With BEEF-vdW, we obtain for VTaCB in P-6m2 an E_form of -0.2 eV/atom.
Calculations on AlB3As4 in Cm, no. 8 with r2SCAN meta-GGA yield an E_form of -0.1 eV/atom.
Calculations on CuSiP2 in I-42d, no. 122 with r2SCAN meta-GGA yield an E_form of -0.2 eV/atom.
With HSE06 hybrid DFT, we obtain for Sr2Cu2In in Immm, no. 71 an E_form of -0.2 eV/atom.
With r2SCAN meta-GGA, we obtain for HfAs2 in P4/nmm, no. 129 an E_form of -0.8 eV/atom.
With DFT-LDA, we obtain for Cu2GaSbSe4 in I-42m, no. 121 an E_form of -0.2 eV/atom.
With AM05, we obtain for TaWMo4 in P-3m1, no. 164 (remark: doubtful: it includes the strain energy of another functional's geometry) an E_form of -0.1 eV/atom.
With r²SCAN+rVV10+SOC, we obtain for ScNb2B4 in Immm, no. 71 an E_form of -0.9 eV/atom.